## Lu3Au3Sb4 (space group I-43d)
a learned potential, quasi-harmonic to first order, on a structure that the potential relaxed and DFT didn't results
αc (300 K, MLIP): 11.4 ppm/°C